- YTaBi2O8 (Cmm2): r2SCAN mass density 7.962 g/cm³, mean nearest-neighbour distance 2.053 Å
- CdTiP2O8 (C2/m): r2SCAN mass density 4.009 g/cm³, mean nearest-neighbour distance 1.612 Å, a 8.037 Å, b-axis length 5.262 Å, lattice constant c 6.863 Å, β (conventional cell) 91.69 °
- Cd2SnGeSb4 (Ama2): r2SCAN mass density 5.574 g/cm³, mean nearest-neighbour distance 2.731 Å, a 9.186 Å, b-axis length 9.124 Å, lattice constant c 12.84 Å, mean bond length between the Sb site and its 4 nearest neighbours 2.797 Å
- Ag4Cu3Al (I4/mmm): r2SCAN mass density 9.112 g/cm³, mean nearest-neighbour distance 2.718 Å, a 3.957 Å, lattice constant c 15.11 Å, mean bond length between the Ag site and its 12 nearest neighbours 2.756 Å
- Ti4AlC2Se (P-6m2): r2SCAN mass density 4.862 g/cm³, mean nearest-neighbour distance 2.292 Å, a 3.164 Å, lattice constant c 12.66 Å, mean bond length between the Ti site and its 3 nearest neighbours 2.143 Å
- Ba2SBr2 (R-3m): r²SCAN+rVV10 mass density 4.127 g/cm³, mean nearest-neighbour distance 3.194 Å, a 4.699 Å, lattice constant c 29.45 Å, mean bond length between the Ba site and its 6 nearest neighbours 3.214 Å
- NbZn2 (I4/mmm): PBEsol mass density 8.326 g/cm³, mean nearest-neighbour distance 2.663 Å, a 2.847 Å, lattice constant c 11.01 Å, mean bond length between the Zn site and its 12 nearest neighbours 2.745 Å
- Nb3In (Pm-3n), ε_biax = +2% in the (001) plane: r2SCAN mass density 8.563 g/cm³, mean nearest-neighbour distance 2.699 Å, d_min(In–first shell) 2.956 Å, maximum first-shell bond length around indium 3.007 Å, out-of-plane strain ε⊥ for the (001) orientation -1.861 %